Calculated properties

1. amorphous indium gallium zinc oxide with an atomic ratio of In:Ga:Zn = 1:1:4, Zn atom (neighbours O at 1.93, 1.94 and 2.12 Å; H at 1.64 Å; nearest metal Zn at 2.90 Å; 1.64 Å from the defect) at an O vacancy holding one H (charge +1; as H on metal; the missing O was bonded to 4 Zn; nearest metals Zn at 2.1 Å, Zn at 2.3 Å, Zn at 2.4 Å, Zn at 2.6 Å and Zn at 3.3 Å): LAK on r2SCAN geometries (remark: such values missed their lab check; a learned potential made the glass; includes a lasting rearrangement of the glass) nuclear quadrupole coupling constant C_Q of ⁶⁷Zn 22.4 MHz, quadrupole asymmetry parameter η 0.55
2. amorphous indium zinc oxide with an atomic In:Zn ratio of 1:2, Zn atom (bonded to 4 O; 2.98 Å from the defect) (the higher in coupling of 2 such) at an O vacancy (charge 0; the missing O was bonded to 2 In and 2 Zn; nearest metals In at 1.5 Å, Zn at 1.9 Å, In at 2.6 Å, Zn at 3.0 Å and Zn at 3.0 Å): LAK on r2SCAN geometries (remark: such values missed their lab check; a learned potential made the glass; the sign means little, as η is near 1) nuclear quadrupole coupling constant C_Q of ⁶⁷Zn 26.1 MHz
3. amorphous In-Ga-Zn oxide (In:Ga:Zn = 1:3:6), Zn atom (bonded to 4 O; 3.53 Å from the defect) at interstitial H (charge -1; as a hydroxyl; nearest metals Zn at 2.5 Å, Zn at 2.6 Å, In at 2.7 Å, Ga at 3.0 Å and Zn at 3.0 Å): LAK on r2SCAN geometries (remark: such values missed their lab check; a learned potential made the glass; it may ionize in a larger cell; metals trap two of the electrons, and in HSE06 such forms are almost never as stable as charge +1; includes a lasting rearrangement of the glass) nuclear quadrupole coupling constant C_Q of ⁶⁷Zn 33.5 MHz
4. amorphous InGaZnO4, Zn atom (bonded to 5 O; 3.69 Å from the defect) at an O vacancy holding two H (charge +2; as one H on metal and a hydroxyl; the missing O was bonded to 3 In and 1 Zn; nearest metals In at 2.0 Å, In at 2.3 Å, In at 2.4 Å, Zn at 2.4 Å and Zn at 3.0 Å): HSE06 on r2SCAN geometries (remark: such values missed their lab check; a learned potential made the glass) nuclear quadrupole coupling constant C_Q of ⁶⁷Zn 31.2 MHz
5. amorphous In-Ga-Zn oxide (In:Ga:Zn = 1:3:2), Zn atom (bonded to 4 O; 2.28 Å from the defect) at interstitial H (charge -1; as a hydroxyl; nearest metals Zn at 2.3 Å, Ga at 2.4 Å, Ga at 2.4 Å, In at 2.8 Å and In at 3.2 Å): LAK on r2SCAN geometries (remark: such values missed their lab check; a learned potential made the glass; metals trap two of the electrons, and in HSE06 such forms are almost never as stable as charge +1; includes a lasting rearrangement of the glass) nuclear quadrupole coupling constant C_Q of ⁶⁷Zn -26.9 MHz
6. amorphous indium gallium zinc oxide with an atomic ratio of In:Ga:Zn = 3:1:2, Zn atom (bonded to 4 O; 3.55 Å from the defect) at interstitial H (charge +1; as a hydroxyl; nearest metals In at 2.6 Å, In at 2.7 Å, In at 2.8 Å, Ga at 2.8 Å and In at 2.9 Å): LAK on r2SCAN geometries (remark: such values missed their lab check; a learned potential made the glass; the sign means little, as η is near 1) nuclear quadrupole coupling constant C_Q of ⁶⁷Zn 22.8 MHz
7. amorphous In-Zn oxide (In:Zn = 1:3), Zn atom (bonded to 4 O; 2.75 Å from the defect) at interstitial H (charge +1; as a hydroxyl; nearest metals Zn at 2.3 Å, In at 2.7 Å, Zn at 2.7 Å, Zn at 2.8 Å and In at 2.8 Å): HSE06 on r2SCAN geometries (remark: such values missed their lab check; a learned potential made the glass) nuclear quadrupole coupling constant C_Q of ⁶⁷Zn 18.8 MHz
8. amorphous indium gallium zinc oxide with an atomic ratio of In:Ga:Zn = 5:1:6, Zn atom (with a share of the trapped electrons; neighbours O at 1.97, 2.04 and 2.05 Å; nearest metal In at 2.73 Å; 5.01 Å from the defect) at interstitial H (charge -1; as a hydroxyl; nearest metals Zn at 2.3 Å, In at 2.6 Å, In at 2.8 Å, Zn at 2.9 Å and In at 2.9 Å): r2SCAN (remark: such values missed their lab check; a learned potential made the glass; it may ionize in a larger cell; metals trap two of the electrons, and in HSE06 such forms are almost never as stable as charge +1; the sign means little, as η is near 1) nuclear quadrupole coupling constant C_Q of ⁶⁷Zn -10.1 MHz, quadrupole asymmetry parameter η 0.84
9. amorphous indium gallium zinc oxide with an atomic ratio of In:Ga:Zn = 2:1:2, Zn atom (bonded to 4 O at 1.93 to 2.00 Å), defect-free, quenched sample 2: r2SCAN with semicore states (remark: such values missed their lab check; a learned potential made the glass) nuclear quadrupole coupling constant C_Q of ⁶⁷Zn -8.8 MHz
10. amorphous indium gallium zinc oxide with an atomic ratio of In:Ga:Zn = 2:1:3, Zn atom (bonded to 4 O; 2.68 Å from the defect) at interstitial H (charge +1; as a hydroxyl; nearest metals Zn at 2.5 Å, Zn at 2.5 Å, In at 2.7 Å, Zn at 2.7 Å and In at 3.0 Å): r2SCAN (remark: such values missed their lab check; a learned potential made the glass) nuclear quadrupole coupling constant C_Q of ⁶⁷Zn -13.6 MHz, quadrupole asymmetry parameter η 0.72
11. amorphous In-Ga-Zn oxide (In:Ga:Zn = 1:2:1), Zn atom (bonded to 5 O; 2.74 Å from the defect) at interstitial H (charge +1; as a hydroxyl; nearest metals Ga at 2.5 Å, In at 2.7 Å, Zn at 2.7 Å, In at 2.9 Å and Ga at 2.9 Å): HSE06 on r2SCAN geometries (remark: such values missed their lab check; a learned potential made the glass) nuclear quadrupole coupling constant C_Q of ⁶⁷Zn 20.3 MHz
12. amorphous indium zinc oxide with an atomic In:Zn ratio of 1:1, Zn atom (bonded to 4 O; 3.95 Å from the defect) at an O vacancy holding one H (charge +1; as H on metal; the missing O was bonded to 3 In and 1 Zn; nearest metals In at 2.0 Å, In at 2.3 Å, In at 2.5 Å, Zn at 2.6 Å and Zn at 2.6 Å): HSE06 on r2SCAN geometries (remark: such values missed their lab check; a learned potential made the glass) nuclear quadrupole coupling constant C_Q of ⁶⁷Zn 33.4 MHz
13. amorphous indium zinc oxide with an atomic In:Zn ratio of 1:5, Zn atom (bonded to 4 O; 3.53 Å from the defect) at an O vacancy (charge 0; the missing O was bonded to 1 In and 3 Zn; nearest metals Zn at 1.6 Å, Zn at 1.7 Å, In at 2.2 Å, Zn at 2.6 Å and Zn at 3.1 Å): HSE06 on r2SCAN geometries (remark: such values missed their lab check; a learned potential made the glass) nuclear quadrupole coupling constant C_Q of ⁶⁷Zn 15.0 MHz
14. amorphous In-Ga-Zn oxide (In:Ga:Zn = 3:1:1), Zn atom (neighbours O at 1.88, 1.96 and 1.97 Å; H at 1.68 Å; nearest metal Zn at 2.88 Å; 1.68 Å from the defect) at an O vacancy holding two H (charge 0; as two H on metals; the missing O was bonded to 3 In; nearest metals In at 2.0 Å, In at 2.2 Å, In at 2.5 Å, Zn at 2.6 Å and In at 3.6 Å): LAK on r2SCAN geometries (remark: such values missed their lab check; a learned potential made the glass) nuclear quadrupole coupling constant C_Q of ⁶⁷Zn 15.7 MHz, quadrupole asymmetry parameter η 0.61
15. amorphous In-Ga-Zn oxide (In:Ga:Zn = 4:2:3), Zn atom (bonded to 4 O at 1.93 to 1.99 Å), defect-free, quenched sample 6: r2SCAN (remark: such values missed their lab check; a learned potential made the glass; the sign means little, as η is near 1) nuclear quadrupole coupling constant C_Q of ⁶⁷Zn -6.1 MHz, quadrupole asymmetry parameter η 0.96
16. amorphous indium zinc oxide with an atomic In:Zn ratio of 5:1, Zn atom (neighbours O at 2.01, 2.09 and 2.13 Å; H at 1.76 and 1.85 Å; nearest metal Zn at 2.88 Å; 1.74 Å from the defect) at an O vacancy holding two H (charge 0; as two H on metals; the missing O was bonded to 4 In and 1 Zn; nearest metals Zn at 1.7 Å, In at 2.4 Å, In at 2.6 Å, In at 2.7 Å and In at 2.7 Å): r2SCAN (remark: such values missed their lab check; a learned potential made the glass) nuclear quadrupole coupling constant C_Q of ⁶⁷Zn -14.7 MHz, quadrupole asymmetry parameter η 0.71
17. amorphous indium gallium zinc oxide with an atomic ratio of In:Ga:Zn = 10:1:1, Zn atom (bonded to 4 O; 3.35 Å from the defect) at an O vacancy (charge 0; the missing O was bonded to 3 In; nearest metals In at 2.0 Å, In at 2.1 Å, In at 2.3 Å, In at 2.9 Å and Zn at 3.2 Å): r2SCAN (remark: such values missed their lab check; a learned potential made the glass; it may ionize in a larger cell) nuclear quadrupole coupling constant C_Q of ⁶⁷Zn 26.6 MHz, quadrupole asymmetry parameter η 0.12
18. amorphous Ga-Zn oxide (Ga:Zn = 1:5), Zn atom (bonded to 4 O; 2.37 Å from the defect) at an O vacancy (charge 0; the missing O was bonded to 4 Zn; nearest metals Zn at 1.5 Å, Zn at 1.6 Å, Zn at 2.3 Å, Zn at 2.4 Å and Zn at 3.6 Å): r2SCAN (remark: such values missed their lab check; a learned potential made the glass) nuclear quadrupole coupling constant C_Q of ⁶⁷Zn 18.9 MHz, quadrupole asymmetry parameter η 0.83